Calculated properties

Formula; System; Theory; Remark; Result
AlMe3 adsorbed on hydroxylated bixbyite In2O3(111), with 3.4 bridging OH per nm²; intact molecule, surface coverage 0.56 nm^-2; HSE06-D3//r2SCAN+rVV10; "not checked against measurements; at best metastable, as a reacted form is lower in r2SCAN+rVV10"; E_ads (vs. ½ Al2Me6) -1.71 eV
one HF molecule on free-standing monolayer h-BN with a divacancy; -; rev-vdW-DF2 on r2SCAN+rVV10 geometries; "r2SCAN+rVV10 missed its lab check on the few such cases measured; the molecule can also react with the sheet"; adsorption energy E_ads in the physisorbed state (negative when bound) -0.320 eV
atomic phosphorus on W(110); 1.8 P atoms per nm², energetically preferred site; RPBE on rescaled rev-vdW-DF2 geometries; the same calculation in rev-vdW-DF2 missed its lab check on pure metals; phosphorus adsorption energy ΔE_ads referenced to PH3(g) − 3/2 H2(g) (negative values are exothermic) -2.25 eV
AlCl3 adsorbed on hydroxylated MgO(111), with 13.1 bridging OH per nm²; intact molecule, surface coverage 1.09 nm^-2; r2SCAN+rVV10; not checked against measurements; adsorption energy E_ads, with ½ E(Al2Cl6) as the adsorbate reference -2.22 eV
AlCl3 adsorbate on hydroxylated rutile SnO2(110) with surface densities of 4.7 nm⁻² terminal OH and 4.7 nm⁻² bridging OH; intact molecule, surface coverage 0.78 nm^-2; RPBE-D3//r2SCAN+rVV10; "not checked against measurements; depends on the slab's thickness; a bond of the surface opens"; adsorption energy E_ads, with ½ E(Al2Cl6) as the adsorbate reference -1.20 eV
AlMe2Cl adsorbed on hydroxylated α-Al2O3(1-102), with 4.1 terminal OH and 4.1 bridging OH per nm²; intact molecule, surface coverage 0.82 nm^-2; HSE06-D3//r2SCAN+rVV10; not checked against measurements; ΔE_ads relative to ½ [Al(CH3)2Cl]2(g) -1.82 eV
atomic O on the Ni/Si-terminated NiSi(111) surface; axes b < a < c, 1.3 O atoms/nm², most stable site; rev-vdW-DF2; this method missed its lab check on pure metals; energy of adsorption per O atom from H2O gas with release of H2 gas (negative for an exothermic process) -1.33 eV
AlCl3 adsorbed on aminated monoclinic HfO2(001), with 3.8 bridging NH2 and 3.8 bridging OH per nm²; intact molecule, surface coverage 0.95 nm^-2; rev-vdW-DF2//r2SCAN+rVV10; "not checked against measurements; the surface is metastable, as it has a lower form"; adsorption energy E_ads, with ½ E(Al2Cl6) as the adsorbate reference -1.60 eV
atomic Cl on the Pd(111) surface; 1.7 Cl atoms/nm², most stable site; BEEF-vdW on rescaled rev-vdW-DF2 geometries; the same calculation in rev-vdW-DF2 missed its lab check on pure metals; adsorption energy (Cl taken from gaseous HCl minus ½ H2, negative if exothermic) -0.77 eV
AlCl3 adsorbed on the clean Ir(111) surface; intact molecule, surface coverage 0.98 nm^-2; vdW-DF2; the same calculation in r2SCAN+rVV10 missed its lab check; adsorption energy E_ads, with ½ E(Al2Cl6) as the adsorbate reference -0.71 eV
atomic oxygen on Ru(0001); 1.7 O atoms per nm², energetically preferred site; r2SCAN+rVV10 on rescaled rev-vdW-DF2 geometries; the same calculation in rev-vdW-DF2 missed its lab check on pure metals; energy of adsorption per O atom from H2O gas with release of H2 gas (negative for an exothermic process) -0.68 eV
atomic O on the Si-terminated NbSi2(10-12) surface; 1.0 O atoms/nm², most stable site; BEEF-vdW on rescaled rev-vdW-DF2 geometries; the same calculation in rev-vdW-DF2 missed its lab check on pure metals; energy of adsorption per O atom from H2O gas with release of H2 gas (negative for an exothermic process) -1.40 eV
AlMe2Cl adsorbed on Ge(100)-(2×1), with one OH and one H on each dimer, and every OH on the same side of the row; intact molecule, surface coverage 0.78 nm^-2; r2SCAN+rVV10; not checked against measurements; ΔE_ads relative to ½ [Al(CH3)2Cl]2(g) -1.20 eV
AlCl3(ads) on a-InGaZnO4, OH site density 6.9 /nm²; intact molecule, surface coverage 0.86 nm^-2; ωB97M-V//r2SCAN+rVV10; "not checked against measurements; one small patch, and a learned potential made the glass; the surface is metastable, as it has a lower form; a bond of the surface opens"; adsorption energy E_ads, with ½ E(Al2Cl6) as the adsorbate reference -2.28 eV
atomic S on the Si-terminated tetragonal MoSi2(112) surface; 1.2 S atoms per nm², energetically preferred site; RPBE on rescaled rev-vdW-DF2 geometries; the same calculation in rev-vdW-DF2 missed its lab check on pure metals; energy of adsorption per S atom from H2S gas with release of H2 gas (negative for an exothermic process) -0.94 eV
one H2O molecule on free-standing graphene with a six-atom hole (one ring) whose 6 rim atoms each carry one H; -; RPBE-D3(0) on r2SCAN+rVV10 geometries; r2SCAN+rVV10 missed its lab check on the few such cases measured; adsorption energy E_ads in the physisorbed state (negative when bound) -0.290 eV
atomic C on the Si-terminated C54-TiSi2(111) surface; axes a < b < c, 1.5 C atoms/nm², most stable site; r2SCAN+rVV10 on rescaled rev-vdW-DF2 geometries; "the same calculation in rev-vdW-DF2 missed its lab check on pure metals; the clean surface is partly reconstructed; a host atom moved far off its site"; ΔE_ads(C) vs. CH4(g) − 2 H2(g) (< 0 exothermic) 1.78 eV
one HF molecule on free-standing monolayer 1H-MoS2 with one Mo vacancy; -; HSE06-D3(BJ) on r2SCAN+rVV10 geometries; r2SCAN+rVV10 missed its lab check on the few such cases measured; adsorption energy E_ads in the physisorbed state (negative when bound) -0.289 eV
H-passivated InP(001) with a 2×2 reconstruction; reaction GaCH3(g) → GaCH3* (adsorption of a growth species), a single H on every dimer, surface cell of 1.39 nm²; ωB97M-V//r2SCAN+rVV10; not checked against measurements; energy of adsorption (negative when energetically favourable) -0.60 eV
AlCl3 on clean TiC(100); intact molecule, surface coverage 0.82 nm^-2; vdW-DF2; the same calculation in r2SCAN+rVV10 missed its lab check; adsorption energy E_ads, with ½ E(Al2Cl6) as the adsorbate reference -1.37 eV
atomic Si on the Al-terminated θ-CuAl2(001) surface; 1.4 Si atoms/nm², most stable site; RPBE on rescaled rev-vdW-DF2 geometries; the same calculation in rev-vdW-DF2 missed its lab check on pure metals; adsorption energy (Si taken from solid Si, negative if exothermic) -0.03 eV
AlCl3 adsorbed on an amorphous SiO2 surface carrying 4.1 F per nm²; intact molecule, surface coverage 0.69 nm^-2; RPBE-D3//r2SCAN+rVV10; "not checked against measurements; one small patch, and a learned potential made the glass; the surface is metastable, as it has a lower form"; adsorption energy E_ads, with ½ E(Al2Cl6) as the adsorbate reference -0.07 eV
atomic O on the Si-terminated tetragonal WSi2(112) surface; 1.2 O atoms per nm², energetically preferred site; rev-vdW-DF2; this method missed its lab check on pure metals; energy of adsorption per O atom from H2O gas with release of H2 gas (negative for an exothermic process) -1.02 eV
AlMe2Cl adsorbed on β-Si3N4(10-10) with 4.5 NH2 and 4.5 NH per nm²; intact molecule, surface coverage 0.76 nm^-2; RPBE-D3//r2SCAN+rVV10; not checked against measurements; ΔE_ads relative to ½ [Al(CH3)2Cl]2(g) -1.23 eV